Computed values

- CaCdZnSe₃ (space group P3m1): GGA-PBEsol (remark: doubtful: the cell is unstable against strain in DFT) elastic constant C11 62.61 GPa, elastic constant C12 37.34 GPa, elastic constant C13 33.90 GPa, elastic constant C33 82.27 GPa, elastic constant C44 -3.42 GPa
- HfGa₈ (space group I4/mmm): PET-OMAD-S (machine-learned potential) elastic constant C11 52.96 GPa, elastic constant C12 112.4 GPa, elastic constant C13 64.09 GPa, elastic constant C33 102.9 GPa, elastic constant C44 -13.91 GPa
- CsCl-type ZrPd: GGA-PBE (remark: doubtful: the cell is unstable against strain in DFT) elastic constant C11 131.5 GPa, elastic constant C12 143.3 GPa, elastic constant C44 34.03 GPa
- ZnSnO2 (space group P4/nmm): PBE+D3(BJ) (remark: doubtful: the cell is unstable against strain in DFT) elastic constant C11 101.3 GPa, elastic constant C12 128.0 GPa, elastic constant C13 6.59 GPa, elastic constant C33 43.77 GPa, elastic constant C44 -268.5 GPa
- BaAl₂TiO₆ (space group P4/mmm): SevenNet-l3i5 (machine-learned potential) elastic constant C11 262.0 GPa, elastic constant C12 177.3 GPa, elastic constant C13 102.6 GPa, elastic constant C33 349.3 GPa, elastic constant C44 -168.2 GPa
- Li₂PbGeSe₄ (space group I4̄): PET-MAD-S 1.6 (machine-learned potential) elastic constant C11 36.57 GPa, elastic constant C12 23.53 GPa, elastic constant C13 25.77 GPa, elastic constant C33 40.36 GPa, elastic constant C44 -8.51 GPa
- Sc2CuSiN4 (space group P-6m2): PET-OMat-S (machine-learned potential) elastic constant C11 176.7 GPa, elastic constant C12 189.5 GPa, elastic constant C13 135.1 GPa, elastic constant C33 237.3 GPa, elastic constant C44 51.23 GPa
- HfCrN2 (space group P-6m2): SevenNet-l3i5 (machine-learned potential) elastic constant C11 -161.6 GPa, elastic constant C12 527.6 GPa, elastic constant C13 56.39 GPa, elastic constant C33 370.4 GPa, elastic constant C44 9.06 GPa
- GeTi (space group Pm3̄m): BLYP (remark: doubtful: the cell is unstable against strain in DFT) elastic constant C11 -43.19 GPa, elastic constant C12 169.0 GPa, elastic constant C44 -136.0 GPa
- ZrSiC₂ (space group R3m): r2SCAN meta-GGA (remark: doubtful: the cell is unstable against strain in DFT) elastic constant C11 285.6 GPa, elastic constant C12 87.55 GPa, elastic constant C13 95.05 GPa, elastic constant C33 370.0 GPa, elastic constant C44 -8.61 GPa
- MnAl (space group Pm-3m): GGA-PBEsol (remark: doubtful: the cell is unstable against strain in DFT) elastic constant C11 151.1 GPa, elastic constant C12 174.7 GPa, elastic constant C44 109.7 GPa
- LiBiNb₂O₆ (space group P4/mmm): SevenNet-l3i5 (machine-learned potential) (remark: doubtful: the cell is unstable against strain in DFT) elastic constant C11 319.4 GPa, elastic constant C12 91.37 GPa, elastic constant C13 89.08 GPa, elastic constant C33 323.7 GPa, elastic constant C44 -2.00 GPa